[PBEsol ΔSCF on r2SCAN+rVV10 geometries] amorphous SiO2 with 4.1 OH groups/nm², B atom (in BH2; bonded to 2 H, and to O of the surface) of reacted BH3 (split into BH2 (on O) and H (on Si)), surface concentration Γ = 0.69 nm⁻² (remark: its lab check passed, but had no case like this; one small patch, and a learned potential made the glass; the surface is metastable, as it has a lower form; other products may be lower): B 1s core-electron binding energy (CEBE) from the adsorbate-free substrate's vacuum level on a scale anchored to one measured line = 197.30 eV